First-principles data

With PBEsol, we obtain for a neutral Au vacancy (next to 2 Ag, 3 Au and 7 Zn) in Au5Ag2Zn5 in C2/m (36-atom cell) a DOS within ~0.4 eV of E_F of 0.284 states/eV per atom.
Calculations on a neutral W-on-Te antisite (W_{Te}) (site 1 of 3) in NbW₃S₅Te₃ in P3m1 (36-atom supercell) with HSE03 yield a DOS within ~0.4 eV of E_F of 0.341 states/eV per atom.